We ran HSE06+SOC on hole carriers in yttrium oxycyanamide (space group P-3m1, #164) and found that its thermoelectric power at 900 K and a carrier density of 1e+18 cm⁻³ is 834 μV K⁻¹, its thermoelectric power at 900 K and a carrier density of 1e+19 cm⁻³ is 635 μV K⁻¹, its thermoelectric power at 900 K and a carrier density of 1e+20 cm⁻³ is 437 μV K⁻¹ and its thermoelectric power at 900 K and a carrier density of 1e+21 cm⁻³ is 239 μV K⁻¹. We ran HSE06+SOC on hole carriers in MgSrBaAs2 (space group Cmc2_1, #36) and found that its thermoelectric power at 900 K and a carrier density of 1e+18 cm⁻³ is 647 μV K⁻¹, its thermoelectric power at 900 K and a carrier density of 1e+19 cm⁻³ is 450 μV K⁻¹, its thermoelectric power at 900 K and a carrier density of 1e+20 cm⁻³ is 261 μV K⁻¹ and its thermoelectric power at 900 K and a carrier density of 1e+21 cm⁻³ is 105 μV K⁻¹. When hole carriers in ordered AlSb0.5P0.5 (space group I-42d, #122) is calculated with r2SCAN+SOC, the thermoelectric power at 900 K and a carrier density of 1e+18 cm⁻³ is 696 μV K⁻¹, the thermoelectric power at 900 K and a carrier density of 1e+19 cm⁻³ is 499 μV K⁻¹, the thermoelectric power at 900 K and a carrier density of 1e+20 cm⁻³ is 308 μV K⁻¹ and the thermoelectric power at 900 K and a carrier density of 1e+21 cm⁻³ is 142 μV K⁻¹. When electron transport in Al2BaP2 (space group P2_1/c, #14) is calculated with HSE06+SOC, the thermoelectric power at 900 K and a carrier density of 1e+18 cm⁻³ is -711 μV K⁻¹, the thermoelectric power at 900 K and a carrier density of 1e+19 cm⁻³ is -514 μV K⁻¹, the thermoelectric power at 900 K and a carrier density of 1e+20 cm⁻³ is -318 μV K⁻¹ and the thermoelectric power at 900 K and a carrier density of 1e+21 cm⁻³ is -141 μV K⁻¹. We ran HSE06+SOC on electron transport in WC-type tantalum nitride and found that its thermoelectric power at 900 K and a carrier density of 1e+18 cm⁻³ is 50 μV K⁻¹, its thermoelectric power at 900 K and a carrier density of 1e+19 cm⁻³ is 40 μV K⁻¹, its thermoelectric power at 900 K and a carrier density of 1e+20 cm⁻³ is -52 μV K⁻¹ and its thermoelectric power at 900 K and a carrier density of 1e+21 cm⁻³ is -102 μV K⁻¹. When electron transport in VNa3OS3 (space group Cmc2_1, #36) is calculated with HSE06+SOC, the thermoelectric power at 900 K and a carrier density of 1e+18 cm⁻³ is -786 μV K⁻¹, the thermoelectric power at 900 K and a carrier density of 1e+19 cm⁻³ is -587 μV K⁻¹, the thermoelectric power at 900 K and a carrier density of 1e+20 cm⁻³ is -389 μV K⁻¹ and the thermoelectric power at 900 K and a carrier density of 1e+21 cm⁻³ is -191 μV K⁻¹. We ran r2SCAN+SOC on electron transport in strontium nitride fluoride (space group Fd-3m, #227) and found that its thermoelectric power at 900 K and a carrier density of 1e+18 cm⁻³ is -529 μV K⁻¹, its thermoelectric power at 900 K and a carrier density of 1e+19 cm⁻³ is -333 μV K⁻¹ and its thermoelectric power at 900 K and a carrier density of 1e+20 cm⁻³ is -158 μV K⁻¹. When holes in Sr4(CN2)N2 (space group Pnma) is calculated with r2SCAN+SOC (remark: The undoped crystal's own electrons and holes change the coefficient by 10 μV/K or more up to 10¹⁸ per cm³ at 900 K, and the second set's often at heavier doping and lower temperature too. Those values hang on the gap, and on giving electrons and holes the same relaxation time. r2SCAN usually makes a gap too narrow. HSE06 gives these bands a gap of 2.14 eV; The holes are so heavy that they may hop rather than move in bands, which the calculation assumes), the thermoelectric power at 900 K and a carrier density of 1e+18 cm⁻³ is 797 μV K⁻¹, the thermoelectric power at 900 K and a carrier density of 1e+19 cm⁻³ is 618 μV K⁻¹, the thermoelectric power at 900 K and a carrier density of 1e+20 cm⁻³ is 420 μV K⁻¹ and the thermoelectric power at 900 K and a carrier density of 1e+21 cm⁻³ is 226 μV K⁻¹.